Simulation summary

At the PBEsol, quasi-harmonic to first order level, Ca5Pd6Ge6 (space group Im-3m) shows an average α$_L$ (PBEsol, 300–1000 K) of 14.1 ppm/K, an average linear thermal expansion coefficient at room temperature (PBEsol) of 13.6 ppm/K, a GGA-PBEsol mean Grüneisen coefficient at room temperature of 1.57 and a (∂P/∂T)_V at room temperature from PBEsol of 3.22 MPa/K.